DFT results

| Compound | Symmetry | Method | Remark | Result |
|---|---|---|---|---|
| Ag<sub>16</sub>Cu<sub>8</sub>IrO<sub>32</sub>P<sub>7</sub> | #1 | r2SCAN | - | formation energy -1.12 eV/atom |
| (3 3 1)-oriented CsI<sub>4</sub>Y surface | #15 | r2SCAN+rVV10 | perhaps lowered by a distortion | surface energy 0.12 J/m2 |
| Ba<sub>24</sub>O<sub>36</sub>Sr<sub>11</sub>Ti | #1 | r2SCAN | - | density 5.70 g/cm³; energy above competing phases 51 meV/atom; cohesive energy 5.23 eV/atom; states at Fermi level 0.09 per eV per atom |
| Cu<sub>2</sub>SSe<sub>2</sub>Sn | #9 | r2SCAN | - | volume 22.1 Å³/atom |